Calculated properties

Task: estimate the r²SCAN+rVV10 result for non-crystalline 58.6ZnO·25.1HfO$_2$·11.5ZrO$_2$·4.7In$_2$O$_3$ (remark: a learned potential made the glass; this method failed its lab check; its conductivities tend to be low).
Answer: Allen-Feldman thermal conductivity at 100 K 0.429 W/(m·K), Allen-Feldman thermal conductivity at 150 K 0.569 W/(m·K), Allen-Feldman thermal conductivity at 200 K 0.668 W/(m·K), Allen-Feldman thermal conductivity at 250 K 0.737 W/(m·K), Allen-Feldman thermal conductivity at 400 K 0.843 W/(m·K) and Allen-Feldman thermal conductivity at 500 K 0.875 W/(m·K)

Task: estimate the r²SCAN+rVV10 result for non-crystalline 58.7In$_2$O$_3$·41.3SnO$_2$ (remark: a learned potential made the glass; this method failed its lab check; its conductivities tend to be low).
Answer: Allen-Feldman thermal conductivity at 100 K 0.435 W/(m·K), Allen-Feldman thermal conductivity at 150 K 0.570 W/(m·K), Allen-Feldman thermal conductivity at 200 K 0.665 W/(m·K), Allen-Feldman thermal conductivity at 250 K 0.730 W/(m·K), Allen-Feldman thermal conductivity at 400 K 0.830 W/(m·K) and Allen-Feldman thermal conductivity at 500 K 0.859 W/(m·K)

Q: What does r²SCAN give for non-crystalline 50.4Al$_2$O$_3$·49.6SiO$_2$ (remark: a learned potential made the glass)?
A: The formation energy per atom (ΔE$_f$) is -3.039 eV atom⁻¹.

Task: estimate the r²SCAN+rVV10 result for non-crystalline 46B$_2$O$_3$·54SrO (remark: a learned potential made the glass).
Answer: dielectric constant (electronic part) 2.65 and ε$_{static}$ 8.11